First-principles data

We ran binary-encounter-Bethe (BEB) theory on Hartree-Fock orbitals with an ωB97M-V threshold on gaseous SiMeI2 (name: diiodo(methyl)silicon) (remark: not checked against measurements) and found that its maximum total ionisation cross section by electron impact is 16.5 Å² and its E(σ_max) for electron-impact ionization is 56 eV. When gaseous SnCl4(OMe2) (name: tetrachloro(dimethyl ether)tin) is calculated with binary-encounter-Bethe (BEB) theory on Hartree-Fock orbitals with an ωB97M-V threshold (remark: not checked against measurements), the maximum total ionisation cross section by electron impact is 21.9 Å² and the E(σ_max) for electron-impact ionization is 74 eV. When gaseous AsOI (name: iodooxoarsenic) is calculated with binary-encounter-Bethe (BEB) theory on Hartree-Fock orbitals with an ωB97M-V threshold (remark: not checked against measurements), the maximum total ionisation cross section by electron impact is 9.61 Å² and the E(σ_max) for electron-impact ionization is 64 eV. When gaseous GeF4(NMe3) (name: tetrafluoro(trimethylamine)germanium) is calculated with binary-encounter-Bethe (BEB) theory on Hartree-Fock orbitals with an ωB97M-V threshold (remark: not checked against measurements), the maximum total ionisation cross section by electron impact is 15.1 Å² and the E(σ_max) for electron-impact ionization is 98 eV. We ran binary-encounter-Bethe (BEB) theory on Hartree-Fock orbitals with an ωB97M-V threshold on gaseous IrI(CO) (name: carbonyliodoiridium) (remark: not checked against measurements; Hartree-Fock's electronic state may differ from DFT's; a ground state's spin is unsure) and found that its maximum total ionisation cross section by electron impact is 13.4 Å² and its E(σ_max) for electron-impact ionization is 65 eV. When gaseous In(acac) (name: (acetylacetonato)indium) is calculated with binary-encounter-Bethe (BEB) theory on Hartree-Fock orbitals with an ωB97M-V threshold (remark: not checked against measurements), the maximum total ionisation cross section by electron impact is 17.6 Å² and the E(σ_max) for electron-impact ionization is 82 eV. We ran binary-encounter-Bethe (BEB) theory on Hartree-Fock orbitals with an ωB97M-V threshold on gaseous GeMe3(CF3) (name: trimethyl(trifluoromethyl)germane) (remark: not checked against measurements) and found that its maximum total ionisation cross section by electron impact is 15.6 Å² and its E(σ_max) for electron-impact ionization is 85 eV. We ran binary-encounter-Bethe (BEB) theory on Hartree-Fock orbitals with an ωB97M-V threshold on gaseous W(OH)2 (name: dihydroxotungsten) (remark: not checked against measurements; Hartree-Fock's electronic state may differ from DFT's; a ground state's spin is unsure) and found that its maximum total ionisation cross section by electron impact is 8.87 Å² and its E(σ_max) for electron-impact ionization is 76 eV.